In the lab, K (Im-3m) shows a mean surface energy of 0.12 J/m². Calculations on bcc K(001) surface (5.2 Å film) with AM05 yield a specific surface energy of 0.12 J m⁻².
With r²SCAN, we obtain for ThCu₂Ge₂(100) surface in I4/mmm (8.3 Å film) (remark: doubtful: it includes the strain energy of another functional's geometry) a specific surface energy of 1.53 J m⁻².